DFT results

[DFT (r2SCAN)] Ba₂AcLaO₄I₂ in Pm, monoclinic, Amm2 order with 71% unlike pairs: energy relative to the Amm2 ordering with 53% unlike pairs = -9.767 meV atom⁻¹